{"compound": "L12 Ni₃Si", "method": "PW91", "volume [Å³/atom]": 10.8}
{"compound": "NiFe₂Mo₂Si₄", "space_group": "P3m1, no. 156", "method": "MACE-MPA-0 (machine-learned potential)", "volume [Å³/atom]": 13.9}